Calculated properties

1. beta-Si3N4 (0001) (clean surface), N atom (in C6H17N2Si; bonded to 2 C and Si, and to Si of the surface; N-C 1.49 to 1.50 Å, N-Si 2.14 Å, N-surface Si 1.80 Å) of reacted SiMe2(NMe2)2 (split into C6H17N2Si (on N and Si) and H (on N)), adsorbed at an areal density of 0.67/nm²: PBEsol ΔSCF on r2SCAN+rVV10 geometries (remark: its lab check passed, but had no case like this; the surface is metastable, as it has a lower form; other products may be lower) BE(N 1s) relative to E_vac of the surface prior to adsorption (single-line experimental calibration) 405.25 eV, binding energy offset of the nitrogen 1s photoemission peak from the substrate's own peak 2.44 eV
2. α-cristobalite SiO2(101) surface with 4.9 single silanol groups per nm², N atom (in C4H11N2Sb; bonded to 2 C and Sb; accepting an H bond from O) of the adsorbed product of the step O-Sb(NMe2)2* + H → O-Sb(NMe2)(NMeCH2)* + H2 (earlier: Sb(NMe2)3 binds at O-H and loses NMe2 as HNMe2), adsorbed at an areal density of 0.61/nm²: r2SCAN ΔSCF on r2SCAN+rVV10 geometries (remark: its lab check passed, but had no case like this; the product may have lower forms; less sure, as electrons probably drifted into a level that the hole pulls down) BE(N 1s) relative to E_vac of the surface prior to adsorption (single-line experimental calibration) 404.09 eV